DFT results

[G0W0@HSE06] LiCuO2 (space group R-3m): G0W0/HSE06 lowest spin-allowed direct bandgap = 3.21 eV, CBM exchange splitting (G0W0, HSE06 starting point) = 0.00 eV, HSE06+G0W0 band gap = 3.01 eV, valence band edge spin splitting (HSE06+G0W0) = 0.00 eV
[DFT (r2SCAN)] TiCrSi2 (space group Cmmm): largest atom-resolved magnetic moment = 1.47 μ_B, magnetization = 0.00 T, absolute spin polarisation at the Fermi level = 0.00 %, energy of the lowest non-ferromagnetic order relative to the ferromagnetic state = -25 meV per magnetic atom
[DFT (r2SCAN)] Zr3BN5 (space group P4/ncc): formation energy per atom = -1.50 eV atom⁻¹
[DFT (r2SCAN)] Ba2YNbO6 (space group Fm-3m): net magnetic moment μ = 0.00 μB per atom
[r²SCAN+rVV10] AgSn4As3 (space group P-43m): calculated electronic band gap = 0.00 eV
[r²SCAN+U] Bi12NiO20 (space group C2): bulk modulus = 51 GPa
[r²SCAN+U] Mn7Ti4O18 (space group P3): formation energy per atom = -2.45 eV atom⁻¹
[DFT (r2SCAN)] Co2Ni (space group P-3m1): V/N = 10.9 Å³ per atom